First-principles data

* tantalum niobium vanadium nitride (TaNb$_{2}$VN$_{4}$) [Pmm2]: DFT-r2SCAN ΔE$_{f}$ -1.34 eV/atom
* SSe₄TeZn₆ [#12]: optPBE-vdW (remark: doubtful: it includes the strain energy of another functional's geometry) ΔE$_{f}$ -0.40 eV/atom